DFT results

Calculations on Ru substituting for Sc at the Σ5 (210)[001] symmetric tilt grain boundary in L12 Al3Sc (0.89 solute atoms per nm²) with RPBE (remark: not checked against measurements) yield a minimum E_seg with respect to an equivalent bulk Al₃Sc site (negative if bound) of -0.62 eV.